formula; space group; theory; result
titanium niobium copper germanide TiNbCu2Ge4; P4mm, tetragonal; r²SCAN; "unscreened Drude plasma energy 2.99 eV; minimum Drude plasma frequency over polarization directions 1.72 eV; lowest plasmon energy ħω_pl 18.42 eV; solar absorptance at zero transmittance 44 %; visible light transmission (VLT) through a 10 nm film 17 %; bandwidth of hyperbolic dispersion 0.00 eV"
strontium gadolinium antimonide Sr3GdSb3; Cc, monoclinic; r2SCAN+rVV10; "mean Sr Bader volume 20.9 Å^3; mean Gd Bader volume 21.4 Å^3; mean Sb Bader volume 49.6 Å^3"
potassium calcium protactinium selenide K3Ca2PaSe6; C2/m, monoclinic; r2SCAN+rVV10; "mean K Bader volume 21.5 Å^3; mean Ca Bader volume 14.0 Å^3; mean Pa Bader volume 20.0 Å^3; mean Se Bader volume 39.7 Å^3"
C8H24Cl2N2Si4; P21/c, monoclinic; r2SCAN+rVV10; "effective hole mass along a direction 4° from the a axis 3.4 m_0; hole eff. mass (4° from ab-plane normal) 18 m_0; mh* along b 22 m_0"
intermetallic Cr5Ir; P4/mmm, tetragonal; r²SCAN; atomic volume 13.2 Å3/atom
Mn2Co2IrPtGa2; P-4m2, tetragonal; r²SCAN; mean imaginary part of the interband dielectric function from 800 to 2500 nm 18
CaPd7Bi2; I4/mmm; r²SCAN; atomic volume 19.3 Å3/atom
rubidium silver fluoride RbAg2F5; C2/c, monoclinic; r²SCAN; CBM effective mass 1.60 m_0
intermetallic Ti3PdIn4; P4/mmm, tetragonal; r²SCAN; "Pd-site Vzz 5.31 ×10²¹ V/m²; asymmetry parameter of the electric field gradient at Pd 0.00; abs(CQ) for Pd 84.8 MHz; highest ν_NQR(Pd) 25.4 MHz"
rhodium copper boride Rh4Cu2B3; Amm2, orthorhombic; r²SCAN; "ε″ (interband, 3 eV) 13; ε″ (interband, 5 eV) 9.1"
Sc2Mg2Ag2AuIn; P-4m2, tetragonal; r²SCAN; "ε″ (interband, 0.5 eV) 64; ε″ (interband, 0.75 eV) 53; ε″ (interband, 1 eV) 37; ε″ (interband, 1.25 eV) 23; ε″ (interband, 1.5 eV) 15; ε″ (interband, 2 eV) 9.8"
manganese vanadium telluride MnV2Te4; Fd-3m, cubic; r2SCAN+rVV10; "Mn–Te nearest-neighbor distance 2.64 Å; V–Te nearest-neighbor distance 2.78 Å"
intermetallic Sc3Rh2PdGa3; P-62m, hexagonal; r²SCAN; "ε″ (interband, 0.5 eV) 85; ε″ (interband, 0.75 eV) 58; ε″ (interband, 1 eV) 34; ε″ (interband, 1.25 eV) 26; ε″ (interband, 1.5 eV) 20; ε″ (interband, 2 eV) 17"
Pd2AgAs; Cmcm; r²SCAN; "Pd–As nearest-neighbor distance 2.47 Å; Ag–As nearest-neighbor distance 2.88 Å"
NASICON-type BaZr4(PO4)6; -; r²SCAN; "Ba 5p orbital occupancy per atom 6.0; centroid of the occupied Ba 5p PDOS (E_VBM = 0) -10.44 eV; Zr 4d orbital occupancy per atom 1.7; centroid of the occupied Zr 4d PDOS (E_VBM = 0) -3.74 eV; P 3p orbital occupancy per atom 1.0; centroid of the occupied P 3p PDOS (E_VBM = 0) -4.86 eV"
Cs3HSe2O8; C2/m, monoclinic; r²SCAN; "average Cs Bader charge 0.91 e; average H Bader charge 0.64 e; average Se Bader charge 2.92 e; average O Bader charge -1.15 e"
intermetallic CaAu2GaAl; P4/nmm, tetragonal; r²SCAN; incompressibility 88 GPa
manganese vanadium sulfide Mn3VS6; R3, rhombohedral; r²SCAN; "V–S nearest-neighbor distance 2.37 Å; Mn–S nearest-neighbor distance 2.42 Å"
C8H10Br2MnN4O2; C2/c, monoclinic; r2SCAN+rVV10; "slope of Eg versus pressure -51.0 meV/GPa; theoretical V(dE_g/dV) 0.88 eV; theoretical V(∂Eg^dir/∂V) 0.88 eV; fractional change in magnetic moment per fractional change in volume 0.03; K 17.3 GPa"
calcium nickel iridium germanide Ca2NiIr4Ge3; P-4m2, tetragonal; r²SCAN; magnetic moment per atom 0.03 μB/atom
C26H40FeN2O2; P-1, triclinic; r2SCAN+rVV10; "electron density-of-states effective mass 7.7 m_0; effective density of states for electrons at T = 300 K 5.4e+20 cm⁻³; spacing of the two lowest CBs 0.03 eV; DOS effective mass m*_DOS (holes) 26 m_0; 300 K effective density of valence-band states NV 3.4e+21 cm⁻³; energy offset between the first and second valence bands 0.07 eV"
AmCl3; P63/m; r²SCAN; "m* of holes parallel to the (001) plane 5.0 m_0; hole effective mass along [001] 2.3 m_0"
NiIr4; I4/m; r²SCAN; incompressibility 338 GPa
intermetallic TiMo2Ga; Ama2, orthorhombic; r²SCAN; "single-crystal elastic constant C11 367 GPa; single-crystal elastic constant C12 122 GPa; single-crystal elastic constant C13 116 GPa; single-crystal elastic constant C22 303 GPa; single-crystal elastic constant C23 171 GPa; single-crystal elastic constant C33 289 GPa"